Simulation summary

1. rhombohedral LaAlO3 (R-3c), strontium-on-lanthanum substitution (Sr_La), doped with 25% strontium: DFT (r2SCAN) unit-cell parameter a 5.356 Å, lattice parameter c 13.12 Å, average distance from the dopant site to its 12 nearest neighbors 2.694 Å, relative variation of the volume per atom -0.090 %
2. orthorhombic Al6 As1 P2 Sb3 (Pmm2), neutral aluminum antisite on the phosphorus site (Al_P) (site 2 of 2), 24-atom supercell, referenced to the pure elements: DFT (r2SCAN) formation energy E_f 3.87 eV
3. monoclinic Ge3 O8 Sn1 (C2/m): DFT-LDA CBM effective mass 0.20 m0
4. trigonal Al2 As3 B1 (P3m1), neutral missing aluminum atom (v_Al) (site 2 of 2), cell size N_atoms = 24: DFT (PBEsol) average displacement of first-nearest-neighbor atoms away from the defect site -0.284 Å, greatest distance moved by any host atom 0.354 Å
5. TiCoSi (P31m), neutral Co vacancy, 27-atom cell: DFT (PBE) average displacement of first-nearest-neighbor atoms away from the defect site 0.004 Å, greatest distance moved by any host atom 0.091 Å
6. Nb2CP MAX phase, oxygen-on-carbon substitution (O_C), 1 of 8 replaced: DFT (r2SCAN) energy of substitution -1.14 eV
7. wurtzite MgTe(11-20) surface, t_film = 11.4 Å: HSE06@PBE calculated Eg (direct) 3.440 eV; vs experiment: bulk MgTe (β, wurtzite, P63mc): band gap 3.49 eV (direct)
8. tetragonal Ga2 Zr3(100) surface (P4/mbm), t_film = 14.5 Å: DFT-LDA (remark: doubtful: it includes the strain energy of another functional's geometry) surface formation energy 2.30 J/m^2
9. NbP (I41md), (110) surface, 3.5 Å film: DFT (r2SCAN) surface formation energy 2.17 J/m^2
10. tetragonal Au2 Mn1(001) surface (I4/mmm), t_film = 8.7 Å: DFT (PBEsol) mean nearest-neighbor separation 2.747 Å, slab thickness d between the centres of the outermost atoms 7.189 Å, minimum nearest-neighbour distance 2.727 Å
11. orthorhombic Ge2 Nb1 Ti1 (Cmmm): DFT (r2SCAN) calculated band-gap energy 0.00 eV
12. monoclinic Hf2 Se6 Zr1 (C2/m), 2D form, 1 monolayer: DFT-LDA (remark: doubtful: it includes the strain energy of another functional's geometry) formation energy per atom -1.32 eV atom⁻¹
13. orthorhombic Br1 Cl2 K3(001) surface (Immm), t_film = 6.9 Å: DFT (PBE) surface formation energy 0.28 J/m^2
14. monoclinic Al1 N2 Sc1 (Cm), silicon-on-aluminum substitution (Si_Al) (site 1 of 2), 1 of 9 replaced: DFT (PBE) calculated largest gap near EF 1.946 eV, calculated highest occupied to lowest unoccupied eigenvalue gap 0.000 eV
15. orthorhombic Fe3 Ge2 Mo1 W2 (Pmmm): DFT (PBEsol) net spin moment 0.84 μB/atom
16. trigonal Br1 I1 Pb1 (P3m1), 2D form, 1 monolayer: HSE06@PBE (remark: doubtful) ionization potential 7.31 eV